BaSnSTe (No. 25) by PET-OMat-S (machine-learned potential) -> lowest optical phonon frequency at Γ (imaginary shown as negative) -65.61 1/cm
wurtzite ZnO (P63mc), +1.5% uniaxial strain along [11-20] by PET-OMat-S+D3(BJ) (machine-learned potential) -> lowest optical phonon frequency at Γ (imaginary shown as negative) 94.72 1/cm